Computed values

TiCl4 on pristine WC(0001) with an outermost W layer, molecular adsorbate, areal density 1.14 nm⁻² by r2SCAN+rVV10 (remark: at best metastable, as a reacted form is lower in r2SCAN+rVV10) => shortest bond from adsorbate Cl to surface W 2.62 Å, shortest bond from adsorbate Ti to surface W 2.40 Å, largest change in Ti-Cl bond length on adsorption 0.340 Å
atomic Cl adsorbed on W(110) by rev-vdW-DF2 => shortest bond from adsorbate Cl to surface W 2.49 Å
atomic Cl adsorbed on bare monoclinic WO3(001), coverage 0.92 per nm² by r2SCAN+rVV10 => shortest bond from adsorbate Cl to surface W 2.63 Å